According to r2SCAN, interstitial H near the interface of Al2O3 on cation-terminated In0.5Ga0.5As(001) (4.4 Å into the amorphous Al2O3 from interface 1, the upper cation-terminated (001) face of In0.5Ga0.5As against Al2O3, bonded to 1 O at charge +1, bonded to 1 Al at charge -1) (remark: one site in one model; one charge is only metastable; not converged with the cell's size; its depth differs with its charge; the same calculation in HSE06 missed its lab check) has an Et − Ev (+1/0), In0.5Ga0.5As of 3.33 eV and an Et − Ev (+1/-1), In0.5Ga0.5As of 1.19 eV.